{"formula": "triclinic C17H17N3O3", "sg": "P-1, #2", "xc": "r2SCAN+rVV10 shifted to the HSE06 gap", "long-wavelength refractive index": 1.79, "high-frequency dielectric constant ε∞": 3.21, "index of refraction n for 589 nm light": 1.85, "long-wavelength birefringence": 0.268, "birefringence at 589 nm": 0.310, "Abbe number (νd)": 19}
{"formula": "monoclinic BiCaBS4", "sg": "C2/m, #12", "xc": "r2SCAN+rVV10", "remark": "elastically unstable", "single-crystal elastic constant C44 [GPa]": 0.6, "single-crystal elastic constant C55 [GPa]": 18.5, "single-crystal elastic constant C66 [GPa]": 2.7, "single-crystal elastic constant C15 [GPa]": -8.9, "single-crystal elastic constant C25 [GPa]": -1.0, "single-crystal elastic constant C35 [GPa]": 11.5}